With HSE06 on r2SCAN geometries, we obtain for an O atom (bonded to 1 In and 3 Zn; 3.02 Å from the defect) at an O vacancy holding two H (charge +2; as one H on metal and a hydroxyl; the missing O was bonded to 2 In and 2 Zn; nearest metals Zn at 1.9 Å, In at 2.4 Å, Zn at 2.7 Å, In at 2.7 Å and Zn at 3.1 Å) in a-In-Zn-O (cation ratio In:Zn = 1:2) (remark: such values missed their lab check; a learned potential made the glass) a quadrupole coupling C_Q of ¹⁷O of 2.37 MHz.

Calculations on an O atom (bonded to 1 In and 2 Ga; 2.75 Å from the defect) at interstitial H (charge +1; as a hydroxyl; nearest metals Ga at 2.2 Å, Ga at 2.5 Å, In at 2.6 Å, Ga at 2.8 Å and Ga at 3.0 Å) in a-In-Ga-O (cation ratio In:Ga = 1:5) with r²SCAN (remark: such values missed their lab check; a learned potential made the glass) yield a quadrupole coupling C_Q of ¹⁷O of -1.58 MHz and a field-gradient asymmetry η of 0.53.

With rev-vdW-DF2, we obtain for an ordered monolayer of the phosphonic acid C4H11O3P (R-PO(OH)2 → RPO3* + H2, R = butyl) on unmodified NiAl (110) surface (3.46 molecules per square nanometre, with 2 in the computational cell) (remark: this kind of calculation missed its lab check; such tilts were far too large; the molecules pull a cation off the surface, and may etch it) a mean tilt of the tails from the surface normal of 56 degrees.

With r2SCAN+rVV10//rev-vdW-DF2, we obtain for the surface reaction SiFN(CH₃)₂(a) → SiN(CH₃)₂(a) + F(a) on the Si termination of HfSi(210) (unit cell axes b < c < a) (remark: not checked against measurements) a reaction energy (each species adsorbed separately) of -0.03 eV.

Calculations on the reaction Si-O + H2 → Si-H + H-O of one molecule with one Si-O bond in densified amorphous SiO2 (at one 1.61 Å bond picked as typical, with the attacked Si bonded to 4 O, and the leaving O to 2 Si at an angle of 142° to the bond) with r2SCAN on r2SCAN+rVV10 geometries (remark: the same calculation in r2SCAN+rVV10 missed its lab check on reaction energies; the glass is a bond-switching model) yield a reaction energy (from the free gas and the empty glass, negative if favourable) of 1.86 eV.

Calculations on a Ta atom (in C10H31N5Ta; bonded to 5 N, and to O of the surface) of reacted Ta(NMe2)5 (turned into C10H31N5Ta (with H from the slab, on O)) on hydroxylated anatase TiO₂ (001) facet with 4.7 singly coordinated OH groups per nm² (surface coverage 0.78 nm⁻²) with PBEsol ΔSCF on r2SCAN+rVV10 geometries (remark: its lab check passed, but had no case like this; the real surface's full reconstruction is left out; its calibration, in a metal, may not carry over; other products may be lower; less sure for a transition metal in a compound) yield a core-level Ta 4f7/2 binding energy (from the vacuum level of the adsorbate-free surface, calibrated to one measured line) of 29.31 eV.

Calculations on Al-doped monoclinic Hf₀.₂₅Zr₀.₇₅O₂ (P21/c) with Al on 6.25% of cation sites and charge-compensating vacancies on 1.56% of O sites (fully relaxed, single Zr₂₃Hf₇Al₂O₆₃ SQS) with r2SCAN+rVV10 (remark: not checked against measurements) yield a mean optical permittivity of 4.69.

With DD-r2SCAN, we obtain for a Sn–vacancy defect pair (Sn_{Ga}–V_{Ga}) in ZnGaInO₄ (P2/m, no. 10) (no cation disorder, net spin moment 1 μB in charge state +1 and 2 μB in charge state 0, charge state +1 being a metastable configuration) (remark: may be a broken-symmetry spin state; one charge is never the lowest (negative U); the spin is unsure; such barriers missed their lab check, and real ones can be far lower) a Marcus capture barrier (hole capture at charge 0) of 0.01 eV.

Calculations on the band of the free N-H stretch of hydrogen-bonded NH2 bonded to Hf and Si (one mode per cell) at the reacting site after the step N-H* + Hf(NMe2)4 → N-Hf(NMe2)3* + HNMe2 on β-Si3N4(10-10) with 4.5 NH2 and 4.5 NH per nm² (1.3 nm² cell) with r2SCAN+rVV10 (remark: such values missed their lab check in r2SCAN+rVV10; the product may have lower forms) yield a harmonic wavenumber of 3456 cm-1 and a harmonic wavenumber with D in place of H of 2528 cm-1.

Calculations on the band of the symmetric Si-C stretch of CH3 bonded to Si (one mode per cell) at the reacting site before the step O-H* + O-SiMe2(NMe2)* → (O)2SiMe2* + HNMe2 (earlier: SiMe2(NMe2)2 binds at O-H and loses NMe2 as HNMe2) on hydroxylated α-Al2O3(0001), with 15.3 bridging OH per nm² (1.4 nm² cell) with GGA-PBEsol (remark: such values missed their lab check in r2SCAN+rVV10) yield a harmonic wavenumber of 666 cm-1.

With HSE06, we obtain for vanadium on Mo's site beside O on Te's site in free-standing monolayer 2H-MoTe2 a most stable charge with Fermi level in mid gap of -1 e, a highest stable charge of 0.00 e and a lowest stable charge of -1 e.

With r2SCAN+rVV10//rev-vdW-DF2, we obtain for SiHOC(CH₃)(CHC(CH₃)(O))* → SiOC(CH₃)(CHC(CH₃)(O))* + H* on Rh(100) (remark: the same calculation in rev-vdW-DF2 missed its lab check; the path may rise further; only an estimate, as no saddle converged) an activation barrier from the adsorbed reactant of 0.72 eV.